Computed values

CrFe$_4$Pd$_{15}$ [P4/mmm, tetragonal] / r2SCAN + SOC / orbital moment μ$_L$ of Cr for spins parallel to the c axis: 0.012 μB / orbital moment per Cr atom (M ∥ a): 0.021 μB
Zr$_2$TiSn [P4/mmm, tetragonal] / r2SCAN + SOC / orbital moment μ$_L$ of Ti for spins parallel to the c axis: -0.027 μB / orbital moment per Ti atom (M ∥ a): -0.032 μB